Computed values

tetragonal ScCuBa2O4 in P4/mmm, neutral missing oxygen atom (V_O) by r²SCAN with the RPA's correction → RPA-corrected oxygen vacancy formation energy 4.99 eV
monoclinic SnZrO4 in P2/c, neutral missing oxygen atom (V_O) by r²SCAN with the RPA's correction → RPA-corrected oxygen vacancy formation energy 4.94 eV
monoclinic BiO2 in C2/c, neutral missing oxygen atom (V_O) by r²SCAN with the RPA's correction → RPA-corrected oxygen vacancy formation energy 1.09 eV
trigonal ZnBaO2 in P3121, neutral missing oxygen atom (V_O) by r²SCAN with the RPA's correction → RPA-corrected oxygen vacancy formation energy 4.80 eV